Relaxed structures from a DFT study of the etch step (*O)SiF(CH3)2 + H2O(g) → *OH + SiF(CH3)2(OH)(g) (H2O breaking the last Si-O back bond) on α-cristobalite SiO2(101) with 4.9 single silanols per nm²

They can include metastable forms, forms that only their symmetry keeps from distorting, and reference structures, such as a clean host or a free molecule. Many lattices were held, and may come from another functional. Learned potentials proposed many of the starting structures, and made any amorphous part.

A slab (2 C, 1 F, 23 H, 65 O and 33 Si atoms), relaxed in r2SCAN+rVV10 with the first 40 atoms held:
124
Lattice="12.8567 0 0 -2.0524 12.6918 0 0 0 25" pbc="T T F"
H 7.08 2.814 6
H 3.353 5.987 6
H -0.375 9.16 6
H 8.755 12.333 6
H 1.73 0.184 6.474
H 10.859 3.357 6.474
H 7.132 6.53 6.474
H 3.405 9.703 6.474
O 5.86 1.102 7.332
O 2.133 4.275 7.332
O 11.262 7.448 7.332
O 7.535 10.621 7.332
Si 6.589 2.542 7.355
Si 2.862 5.715 7.355
Si -0.866 8.888 7.355
Si 8.264 12.061 7.355
Si 2.254 0.295 7.843
O 9.267 0.518 7.774
Si 11.383 3.467 7.843
O 5.539 3.691 7.774
Si 7.656 6.64 7.843
O 1.812 6.864 7.774
Si 3.929 9.813 7.843
O 10.941 10.037 7.774
O 0 2.816 7.898
O 9.129 5.989 7.898
O 5.402 9.162 7.898
O 1.675 12.335 7.898
Si 5.232 0.017 8.345
O 2.383 1.84 8.29
Si 1.505 3.19 8.345
O 11.512 5.013 8.29
Si 10.634 6.363 8.345
O 7.785 8.186 8.29
Si 6.907 9.536 8.345
O 4.058 11.358 8.29
O 7.806 2.577 8.414
O 4.078 5.75 8.414
O 0.351 8.923 8.414
O 9.481 12.096 8.414
Si 9.11 1.724 8.844
Si 10.778 11.238 8.845
O 10.41 2.679 8.865
Si 5.378 4.892 8.858
O 6.68 5.849 8.864
Si 1.644 8.062 8.853
O 2.953 9.015 8.868
O -0.771 12.188 8.868
O 5.257 0.636 9.837
O 1.568 3.846 9.815
O 10.686 7.019 9.814
O 6.886 10.128 9.858
O 8.956 1.147 10.346
O 1.384 7.476 10.332
O 10.533 10.661 10.331
O 5.219 4.302 10.356
O 0.238 2.079 11.195
O 9.258 5.318 11.193
Si 4.678 0.358 11.315
Si 0.946 3.533 11.263
Si 10.052 6.727 11.26
Si 6.348 9.887 11.365
O 1.951 11.586 11.356
O 5.574 8.481 11.459
O -0.134 4.672 11.633
O 9.028 7.912 11.643
O 3.614 1.508 11.703
Si 9.531 1.376 11.843
Si 1.969 7.591 11.838
O -0.232 10.15 11.839
Si -1.697 10.811 11.815
O 5.352 11.092 11.8
Si 5.728 4.486 11.887
O 3.44 6.936 11.859
O 10.994 0.736 12.048
O 7.215 3.878 12.098
O 9.639 2.937 12.233
O -1.549 12.36 12.244
Si 12.548 1.057 12.334
Si 8.754 4.285 12.34
O 5.816 6.033 12.319
O 2.108 9.135 12.296
O 5.894 0.464 12.387
O 2.117 3.571 12.377
O 11.224 6.717 12.371
Si 4.893 7.366 12.437
O 7.589 9.956 12.409
Si 1.256 10.506 12.355
O 8.508 0.616 12.833
Si 3.413 2.699 12.789
O 4.725 3.64 12.839
Si -0.336 5.828 12.752
O 0.966 6.779 12.823
Si 8.889 9.063 12.767
O 10.18 10.025 12.834
Si 5.173 12.336 12.802
O -0.109 1.748 13.798
O 8.962 4.983 13.802
O 1.113 11.1 13.849
O 4.703 7.856 13.942
H 9.874 4.976 14.132
H 0.786 1.688 14.166
O 3.034 2.09 14.249
O -0.726 5.137 14.177
O 8.654 8.389 14.235
H 8.674 7.424 14.28
O 4.962 11.843 14.346
H -0.348 4.268 14.355
H 1.87 11.387 14.369
H 5.324 8.416 14.474
H 3.6 1.414 14.641
H 6.597 2.259 14.568
H 6.11 10.287 14.96
H 7.181 9.166 15.088
O 6.281 9.423 15.36
F 4.836 0.012 15.45
C 6.95 1.808 15.501
H 8.038 1.919 15.53
Si 6.46 0.037 15.621
H 6.529 2.386 16.329
H 4.496 10.812 17.143
C 4.817 11.856 17.181
H 5.896 11.859 17.354
H 4.334 12.34 18.034

A slab (2 C, 1 F, 23 H, 65 O and 33 Si atoms), relaxed in r2SCAN+rVV10 with the first 40 atoms held:
124
Lattice="12.8567 0 0 -2.0524 12.6918 0 0 0 25" pbc="T T F"
H 7.08 2.814 6
H 3.353 5.987 6
H -0.375 9.16 6
H 8.755 12.333 6
H 1.73 0.184 6.474
H 10.859 3.357 6.474
H 7.132 6.53 6.474
H 3.405 9.703 6.474
O 5.86 1.102 7.332
O 2.133 4.275 7.332
O 11.262 7.448 7.332
O 7.535 10.621 7.332
Si 6.589 2.542 7.355
Si 2.862 5.715 7.355
Si -0.866 8.888 7.355
Si 8.264 12.061 7.355
Si 2.254 0.295 7.843
O 9.267 0.518 7.774
Si 11.383 3.467 7.843
O 5.539 3.691 7.774
Si 7.656 6.64 7.843
O 1.812 6.864 7.774
Si 3.929 9.813 7.843
O 10.941 10.037 7.774
O 0 2.816 7.898
O 9.129 5.989 7.898
O 5.402 9.162 7.898
O 1.675 12.335 7.898
Si 5.232 0.017 8.345
O 2.383 1.84 8.29
Si 1.505 3.19 8.345
O 11.512 5.013 8.29
Si 10.634 6.363 8.345
O 7.785 8.186 8.29
Si 6.907 9.536 8.345
O 4.058 11.358 8.29
O 7.806 2.577 8.414
O 4.078 5.75 8.414
O 0.351 8.923 8.414
O 9.481 12.096 8.414
Si 9.11 1.723 8.846
Si 1.644 8.064 8.848
O 10.409 2.68 8.864
Si 5.378 4.893 8.858
O 6.681 5.848 8.865
O 2.955 9.012 8.869
Si 10.779 11.238 8.851
O -0.773 12.191 8.866
O 5.277 0.623 9.842
O 1.542 3.837 9.821
O 10.677 7.016 9.816
O 6.911 10.134 9.85
O 8.946 1.154 10.346
O 1.382 7.475 10.327
O 10.556 10.672 10.345
O 5.193 4.332 10.364
O 0.122 2.134 11.217
O 9.18 5.367 11.195
Si 9.994 6.767 11.248
Si 4.621 0.367 11.293
Si 0.885 3.562 11.262
Si 6.289 9.922 11.323
O 1.764 11.656 11.267
O 5.476 8.521 11.364
O 3.606 1.587 11.607
O -0.155 4.747 11.609
O 8.992 7.983 11.583
O 5.307 11.159 11.666
Si 1.901 7.651 11.847
Si 9.438 1.407 11.867
Si 5.665 4.525 11.905
Si 11.082 10.855 11.867
O 3.366 6.991 11.975
O -0.311 10.205 12.023
O 10.896 0.772 12.14
O 7.148 3.929 12.135
O 9.562 2.976 12.226
Si 8.692 4.331 12.348
O 5.755 6.085 12.321
O 2.054 9.204 12.258
O -1.639 12.417 12.268
O 5.766 0.38 12.438
Si 12.455 1.112 12.37
O 2.048 3.581 12.387
O 11.148 6.743 12.382
Si 4.86 7.429 12.392
O 7.46 9.925 12.441
Si 1.222 10.591 12.371
Si 3.363 2.708 12.749
Si -0.395 5.876 12.746
O 8.365 0.674 12.82
O 4.632 3.706 12.848
O 0.878 6.872 12.836
Si 8.797 9.065 12.776
O 10.042 10.096 12.844
Si 5.093 12.305 12.793
O -0.167 1.815 13.825
O 8.918 5.033 13.806
O 1.413 11.244 13.837
O 4.768 8.03 13.9
H 9.828 5.019 14.138
H 0.744 1.774 14.157
O 2.996 1.978 14.16
O -0.741 5.158 14.168
H 8.655 7.356 14.214
O 8.601 8.32 14.197
H 3.378 1.104 14.315
H -0.414 4.258 14.292
H 5.526 8.442 14.344
O 4.99 11.65 14.261
H 1.896 10.662 14.475
H 8.093 11.741 14.515
H 3.414 8.999 14.788
O 2.765 9.463 15.352
C 7.601 12.029 15.448
H 9.618 0.43 15.478
F 6.098 9.693 15.538
Si 5.913 11.301 15.568
H 2.202 8.763 15.699
H 8.224 11.685 16.279
H 4.009 11.195 17.08
C 4.976 11.703 17.098
H 6.852 0.087 17.181
H 5.52 11.382 17.99

A free molecule (2 C, 1 F, 7 H, 1 O and 1 Si atoms), relaxed in r2SCAN+rVV10:
12
pbc="F F F"
Si -0.372 -0.311 -0.108
C 1.387 -0.746 0.268
H 2.077 -0.064 -0.234
H 1.581 -0.694 1.343
H 1.623 -1.763 -0.06
C -0.859 1.388 0.409
H -0.738 1.52 1.487
H -0.248 2.141 -0.095
H -1.905 1.583 0.16
F -1.276 -1.372 0.689
O -0.721 -0.426 -1.705
H -0.548 -1.255 -2.153
